formula; space group; theory; remark; RPBE-calculated ΔE_ads(O) − ΔE_ads(OH) [eV]
Ag3Au8; C2/m; RPBE; +1.42 eV on another face; 1.17